Computed values

| Crystal | Space group | System | Theory | Remark | Result |
|---|---|---|---|---|---|
| Cl on O's site in amorphous InGaZnO4 (cooled at 3 K/ps) | - | at an O site originally bonded to Zn at 1.98 Å, In at 2.15 Å, In at 2.17 Å, In at 2.19 Å, Fermi level at the conduction band minimum, against ½Cl2 and ½O2 | HISS | a learned potential made the glass; not checked against measurements; one site in one model; includes a lasting rearrangement of the glass | charged-state formation energy (q = -1) 3.86 eV |
| gaseous CFCl⁻ | - | doublet, anion of: chlorofluoromethylene | ωB97X-D3(BJ) | - | carbon–fluorine distance 1.397 Å; carbon–chlorine distance 1.971 Å; Cl–C–F angle 102 deg |
| EtNH2 adsorbed on bare Rh(111) | - | intact molecule, surface coverage 1.01 nm^-2 | vdW-DF2 | the same calculation in r2SCAN+rVV10 missed its lab check | ΔE_ads (negative means binding) -1.06 eV |
| interstitial H atom near the interface of a Si4O5N2 layer on Si(001) | - | on the a-Si4O5N2 side, 1.9 Å from interface 2, bonds: 1 N at charge +1, 1 Si at charge -1 | HISS | one site in one model; its depth differs with its charge; the same calculation in HSE06 missed its lab check | thermodynamic transition level ε(+1/-1) relative to the Si valence band maximum 1.37 eV |
| pair of neutral Zr atoms in vacuum | - | spin-polarized (unrestricted), lowest state found | scalar-relativistic PBE0 | unlike r2SCAN's | Nα − Nβ at R = 0.3 Å 2; Nα − Nβ at R = 1.3 Å 2; Nα − Nβ at R = 1.4 Å 2; Nα − Nβ at R = 1.5 Å 2; Nα − Nβ at R = 1.6 Å 2; Nα − Nβ at R = 1.8 Å 2 |
| an isolated pair of neutral Be and Ir atoms | - | lowest electronic state found, relative to the separate atoms | scalar-relativistic PBE0 | not checked against measurements | interatomic potential at 0.15 Å 8965.4 eV; interatomic potential at 0.2 Å 4941.4 eV; interatomic potential at 0.25 Å 3016.5 eV; interatomic potential at 0.3 Å 1976.9 eV; interatomic potential at 0.35 Å 1347.3 eV; interatomic potential at 0.4 Å 940.3 eV |
| germanium–barium neutral-atom pair in isolation | - | ΔE = E_pair − ΣE_atom, lowest electronic state identified | scalar-relativistic LDA | not checked against measurements | interatomic potential at 2.2 Å -0.518 eV; interatomic potential at 2.4 Å -1.321 eV; interatomic potential at 2.6 Å -1.868 eV |
| gaseous CoH2F | - | name: fluorodihydridocobalt | B2GP-PLYP-D3(BJ)//ωB97X-D3(BJ) | not checked against measurements; a structure keeps a stray imaginary mode; not a one-electron transition, so may not be a spectrum's first strong band | anion VDE 3.28 eV |
| gas-phase dissociative ionization e⁻ + ScCl2(SMe) → ScCl(SMe)⁺ + Cl + 2 e⁻ | - | - | PBE0-D3(BJ)//ωB97X-D3(BJ) | not checked against measurements | thermochemical threshold Eth(0 K) 11.69 eV |
| ZrO2 | P42/nmc | Ca on Zr's site | DFT-HSE06 | the host's gap may be too narrow | E(−2/0) - E_VBM 1.44 eV; E_CBM - E(−2/0) 4.30 eV |
| wurtzite AlN with Sc on 50% of the cation sites, with the dopants filling adjacent basal planes in turn | - | stress-free, Al24Sc24N48 cell | DFT (LDA) | - | piezoelectrically stiffened longitudinal sound velocity along the c axis 8.33 km s⁻¹ |
| cobalt disilicide | No. 225 | freestanding 0.71-nm-thick (100)-oriented thin film, ordered array of 7.1 fluorine adatoms per nm² on the upper face of 5 atomic layers ending in silicon on both sides | PBEsol on rescaled r2SCAN geometries | - | density of states at the Fermi energy per conductor atom 0.432 states/(eV atom) |